First-principles data

ordered Hf0.5Ti0.5SSe [C2/m] was studied in optB88-vdW, where its minimum optical phonon frequency ω_min at the Γ point (imaginary modes negative) equals -78.30 1/cm.
NaCu2VSe4 [P-42m] was studied in r²SCAN, where its minimum optical phonon frequency ω_min at the Γ point (imaginary modes negative) equals 59.38 1/cm.
SnTiSi2O7 [C2] was studied in SevenNet-0 (machine-learned potential), where its minimum optical phonon frequency ω_min at the Γ point (imaginary modes negative) equals 34.89 1/cm.
Within GGA-PBEsol, delafossite YCuO2 [R-3m] is found to have a minimum optical phonon frequency ω_min at the Γ point (imaginary modes negative) of 121.3 1/cm, a ⟨ε_∞⟩ of 5.027, a direction-averaged n(0) of 2.242 and a birefringence (n_e − n_o) of -0.137.
BaRh2P2 [I4/mmm] was studied in SevenNet-l3i5 (machine-learned potential), where its minimum optical phonon frequency ω_min at the Γ point (imaginary modes negative) equals 60.23 1/cm.
CaZrHf2O7 [C2] (-1% isotropic strain within the (001) plane) was studied in r²SCAN, where its minimum optical phonon frequency ω_min at the Γ point (imaginary modes negative) equals 37.88 1/cm.
Within PET-OMat-S (machine-learned potential), ordered Sc0.25In0.25Al0.5N [P-4m2] is found to have a minimum optical phonon frequency ω_min at the Γ point (imaginary modes negative) of 119.4 1/cm.
PbTe [P63/mmc] (+1.6% uniaxial strain along [11-20]) was studied in GGA-PBEsol (remark: doubtful: the smearing may have much effect on the result), where its minimum optical phonon frequency ω_min at the Γ point (imaginary modes negative) equals 33.66 1/cm.
TiIn [P4/mmm] was studied in HSE, where its minimum optical phonon frequency ω_min at the Γ point (imaginary modes negative) equals 174.4 1/cm.
Within r²SCAN, InGa6P5As2 [R3m] (-1.5% strain applied along the [11-20] axis) is found to have a minimum optical phonon frequency ω_min at the Γ point (imaginary modes negative) of 35.80 1/cm.
Within LDA, ordered BiSeBr0.75Cl0.25 [Cm] is found to have a minimum optical phonon frequency ω_min at the Γ point (imaginary modes negative) of 22.51 1/cm.
Within vdW-DF-cx, ordered Ba0.5Sr0.5SO4 [R-3] is found to have a minimum optical phonon frequency ω_min at the Γ point (imaginary modes negative) of 65.57 1/cm.
FeSi-type RuSi [P213] (-1.5% uniaxial strain along [001]) was studied in GGA-PBEsol, where its minimum optical phonon frequency ω_min at the Γ point (imaginary modes negative) equals 163.6 1/cm.
CaS3 (calcium trisulfide) [Aea2] (same cell size and shape as SrS3) was studied in PET-OMAD-S (machine-learned potential), where its minimum optical phonon frequency ω_min at the Γ point (imaginary modes negative) equals -49.31 1/cm.
ordered Mg0.5Hg0.5S0.75Se0.25 [R3m] (-1% isotropic strain within the (11-20) plane) was studied in HSE, where its minimum optical phonon frequency ω_min at the Γ point (imaginary modes negative) equals 22.20 1/cm.
Within r²SCAN, WGe2 (tungsten digermanide) [I4/mmm] (-2% isotropic strain within the (001) plane) is found to have a minimum optical phonon frequency ω_min at the Γ point (imaginary modes negative) of 185.5 1/cm.
SiPtO4 [Cmmm] was studied in MACE-MPA-0 (machine-learned potential), where its minimum optical phonon frequency ω_min at the Γ point (imaginary modes negative) equals 93.98 1/cm.
Fr2Ga2P2O [C2/m] was studied in r²SCAN+D3(BJ), where its minimum optical phonon frequency ω_min at the Γ point (imaginary modes negative) equals 40.55 1/cm, its ⟨ε_∞⟩ equals 6.000 and its direction-averaged n(0) equals 2.449.
Within HSE, ZnGaAlS2O2 [C2] (+2% isotropic strain within the (001) plane) is found to have a minimum optical phonon frequency ω_min at the Γ point (imaginary modes negative) of 99.15 1/cm.
Within LDA, Cs2AuCl [Cmcm] is found to have a minimum optical phonon frequency ω_min at the Γ point (imaginary modes negative) of 20.09 1/cm.
CdHgSe2 [Cm] (+1.5% biaxial strain in the (001) plane, other dimensions held) was studied in r²SCAN, where its minimum optical phonon frequency ω_min at the Γ point (imaginary modes negative) equals 21.67 1/cm.
Li2CdSiSe2Te2 [Fmm2] was studied in LDA, where its minimum optical phonon frequency ω_min at the Γ point (imaginary modes negative) equals 41.19 1/cm.
ScTiIrGa [P4mm] was studied in MACE-MPA-0 (machine-learned potential), where its minimum optical phonon frequency ω_min at the Γ point (imaginary modes negative) equals 80.23 1/cm.
YScZnAg [P4mm] was studied in GGA-PBEsol, where its minimum optical phonon frequency ω_min at the Γ point (imaginary modes negative) equals 103.7 1/cm and its ρ_c (phonon-limited, 300 K) equals 91.20 μΩ·cm.